Computed values

compound; symmetry; system; method; remark; log10 of the solubility in C atoms per host atom (100 °C); log10 of the solubility in C atoms per host atom (400 °C); log10 of the solubility in C atoms per host atom (800 °C)
hexagonal Ti₅Si₃; P6₃/mcm, No. 193; C interstitial (Cᵢ), CH₄/H₂ atmosphere at 1 bar per gas, in the absence of compound formation; DFT-r2SCAN; "not checked against measurements; beyond the dilute limit, so only a formal value"; 18.9; 12.5; 9.7